{"formula": "Ru(0001)-(1×1)-H with H in all fcc hollows", "case": "surface Ru atom (bonded to 3 H and 9 Ru, and to Al of the adsorbate; level with the adsorbate-free surface's top heavy atom) beside intact adsorbed AlH3(NMe3), coverage 0.99 per nm²", "xc": "r2SCAN+rVV10", "minimum Ru–H bond length [angstrom]": 1.84, "d_max(Ru–H) [angstrom]": 1.88, "shortest Ru-Ru bond distance [angstrom]": 2.62, "max. Ru-Ru bond distance [angstrom]": 2.76, "Ru–Al bond length to the adsorbate [angstrom]": 2.71}